Calculated properties

formula  symmetry  system  theory  remark  result
orthorhombic Si2N2O  No. 36  complex formed by carbon replacing nitrogen and a nitrogen vacancy defect, charge -1, spin 1/2, about C1 symmetry, nucleus: O with 2 Si at 1.62 to 1.64 Å, 1.64 Å from the atom with the most spin  r2SCAN on HSE06 geometries  in a test radical the isotropic part was over 25% off the all-electron value  isotropic ¹⁷O hyperfine coupling a -34.7 MHz; axial ¹⁷O hyperfine coupling b (A∥ = a + 2b) -6.58 MHz
monoclinic ZrHfO4  No. 7  lanthanum replacing hafnium, polar orthorhombic phase, Hf and Zr in alternate (001) planes, charge 0, spin 1/2, about C1 symmetry, nucleus: O with 2 Hf at 2.13 to 2.20 Å, 1 Zr at 2.27 Å and 1 O at 2.28 Å, with the most spin  DD-PBE0 on HSE06 geometries  a lower, rearranged state exists; the defect's images may have set the spin's place  isotropic ¹⁷O hyperfine coupling a -52.9 MHz; axial ¹⁷O hyperfine coupling b (A∥ = a + 2b) -87.2 MHz; quadrupole coupling eQVzz/h of ¹⁷O -8.37 MHz; net spin on the atom (in its Voronoi cell) 0.548 electrons
α-Al2O3  -  magnesium replacing aluminum, charge +1, spin 1, about C1 symmetry, nucleus: O with 3 Al at 1.86 to 2.04 Å, 6.18 Å from the atom with the most spin  r2SCAN on HSE06 geometries  in a test radical the isotropic part was over 25% off the all-electron value  isotropic ¹⁷O hyperfine coupling a -36.0 MHz; axial ¹⁷O hyperfine coupling b (A∥ = a + 2b) -44.0 MHz
bixbyite In2O3  -  complex formed by nitrogen replacing oxygen and silicon replacing indium, charge +1, spin 1/2, on the In site with 6 O at a mean 2.19 Å, about C1 symmetry, nucleus: O with 4 In at 2.16 to 2.18 Å, 2.77 Å from the atom with the most spin  HSE06  this charge is never the stable one  isotropic ¹⁷O hyperfine coupling a -8.87 MHz; axial ¹⁷O hyperfine coupling b (A∥ = a + 2b) -4.58 MHz; quadrupole coupling eQVzz/h of ¹⁷O 1.13 MHz; field-gradient asymmetry η 0.30; net spin on the atom (in its Voronoi cell) 0.024 electrons; net s spin on the atom (in its PAW sphere) 0.001 electrons
monoclinic HfO2  -  complex formed by aluminum replacing hafnium and nitrogen replacing oxygen, charge -1, spin 1/2, on the O site with 3 Hf at a mean 2.08 Å, about C1 symmetry, nucleus: O with 3 Hf at 2.03 to 2.14 Å, 2.95 Å from the atom with the most spin  r2SCAN on HSE06 geometries  this charge is never the stable one; in a test radical the isotropic part was over 25% off the all-electron value  isotropic ¹⁷O hyperfine coupling a -6.67 MHz; axial ¹⁷O hyperfine coupling b (A∥ = a + 2b) -4.08 MHz
quartz (SiO2)  No. 154  complex formed by boron replacing silicon and phosphorus replacing silicon, charge -1, spin 1/2, about C1 symmetry, nucleus: O with 1 P at 1.61 Å and 1 Si at 1.62 Å, 1.61 Å from the atom with the most spin, the higher in isotropic coupling's size of 2 such  PBEsol on HSE06 geometries  this charge is never the stable one  isotropic ¹⁷O hyperfine coupling a -30.2 MHz; axial ¹⁷O hyperfine coupling b (A∥ = a + 2b) -4.78 MHz; quadrupole coupling eQVzz/h of ¹⁷O -7.23 MHz; net spin on the atom (in its Voronoi cell) 0.032 electrons
monoclinic ZrO2  No. 14  carbon replacing oxygen, charge +3, spin 1/2, on the O site with 3 Zr at a mean 2.09 Å, about C1 symmetry, nucleus: O with 1 C at 1.38 Å and 2 Zr at 2.21 to 2.23 Å, 1.38 Å from the atom with the most spin  r2SCAN on HSE06 geometries  in a test radical the isotropic part was over 25% off the all-electron value  isotropic ¹⁷O hyperfine coupling a -19.9 MHz; axial ¹⁷O hyperfine coupling b (A∥ = a + 2b) -17.7 MHz
zircon-type HfSiO4  -  complex formed by a hafnium vacancy defect and an oxygen vacancy defect, charge -3, spin 1/2, about Cs symmetry, nucleus: O with 1 Si at 1.63 Å and 2 Hf at 2.19 to 2.28 Å, 1.63 Å from the atom with the most spin  PBEsol on HSE06 geometries  -  isotropic ¹⁷O hyperfine coupling a -74.7 MHz; axial ¹⁷O hyperfine coupling b (A∥ = a + 2b) -14.4 MHz; net spin on the atom (in its Voronoi cell) 0.095 electrons
InGaZnO4  P2/m  Rh on Ga's site, Ga and Zn ordered in rows, charge +1, spin 1/2, about Cs symmetry, nucleus: O with 1 Rh at 1.86 Å and 2 Zn at 2.06 Å, 1.86 Å from the atom with the most spin  DD-PBE0 on HSE06 geometries  -  isotropic ¹⁷O hyperfine coupling a -10.7 MHz; axial ¹⁷O hyperfine coupling b (A∥ = a + 2b) -21.5 MHz; quadrupole coupling eQVzz/h of ¹⁷O -9.26 MHz; net spin on the atom (in its Voronoi cell) 0.106 electrons
MgO  Fm-3m  vacancy of Mg next to a vacancy of O, charge +1, spin 1/2, about C4v symmetry, nucleus: O with 5 Mg at 2.02 to 2.06 Å, 3.07 Å from the atom with the most spin, mean of 4 alike  PBEsol on HSE06 geometries  -  isotropic ¹⁷O hyperfine coupling a -1.28 MHz; axial ¹⁷O hyperfine coupling b (A∥ = a + 2b) -6.35 MHz; quadrupole coupling eQVzz/h of ¹⁷O -0.97 MHz; net spin on the atom (in its Voronoi cell) 0.041 electrons
rutile SnO2  -  native oxygen interstitial, charge +1, spin 1/2, about C1 symmetry, nucleus: O with 3 Sn at 2.05 to 2.10 Å, 2.67 Å from the atom with the most spin  r2SCAN on HSE06 geometries  in a test radical the isotropic part was over 25% off the all-electron value  isotropic ¹⁷O hyperfine coupling a -4.36 MHz; axial ¹⁷O hyperfine coupling b (A∥ = a + 2b) -2.67 MHz
hexagonal GeO2  -  fluorine replacing oxygen, charge 0, spin 1/2, about C1 symmetry, nucleus: O with 2 Ge at 1.73 to 1.78 Å, 1.78 Å from the atom with the most spin  PBEsol on HSE06 geometries  this charge is never the stable one  isotropic ¹⁷O hyperfine coupling a -83.6 MHz; axial ¹⁷O hyperfine coupling b (A∥ = a + 2b) -13.1 MHz; quadrupole coupling eQVzz/h of ¹⁷O -7.33 MHz; net spin on the atom (in its Voronoi cell) 0.087 electrons
cubic Y2O3  Ia-3  interstitial O, charge -1, spin 1/2, about C1 symmetry, nucleus: O with 4 Y at 2.24 to 2.34 Å and 1 O at 2.29 Å, 2.29 Å from the atom with the most spin  HSE06  this charge is never the stable one  isotropic ¹⁷O hyperfine coupling a -55.7 MHz; axial ¹⁷O hyperfine coupling b (A∥ = a + 2b) -42.8 MHz; quadrupole coupling eQVzz/h of ¹⁷O -3.86 MHz; field-gradient asymmetry η 0.34; net spin on the atom (in its Voronoi cell) 0.261 electrons; net s spin on the atom (in its PAW sphere) 0.009 electrons